Simulation summary

Boltzmann equation in the hybrid HSE06 gives FeAuO2 (R-3m) (temperature: 300) a mean relative phonon linewidth at 300 K (BTE, HSE06) of 1.94 % and a wave-like tunneling fraction of κ_L at 300 K from the Boltzmann transport equation with HSE06 of 0.80 %.

r2SCAN+rVV10 gives Na₅Ge₂Se₅ (#2) a net magnetization of 0.0 μB/atom.

r2SCAN gives Bi6Mo2TeO18 (P1) a ρ_calc of 8.38 g/cm3, an E_hull (compound itself excluded from the hull) of 18 meV atom⁻¹ and a cohesion energy of 4.47 eV/atom.

r2SCAN, from the optical spectrum predicts that DyNi₄In (#216) has a Drude plasma energy ħω_p of 3.26 eV.

r2SCAN gives the (01-1) surface of Sc4Ti3O12 (P-1) a γ_surf of 0.9 J/m^2.

r2SCAN predicts that Zn₂SiO₄ (zinc orthosilicate) (#31) (remark: without LO-TO splitting) has a highest phonon wavenumber at q = 0 (without LO–TO splitting) of 950 cm⁻¹.

r2SCAN gives Be₂PtO₃ (#131) a heat of formation of -2.0 eV/atom.

r2SCAN+rVV10 predicts that NaLiTlBi (F-43m) has an atomic volume of 25 Å³/atom.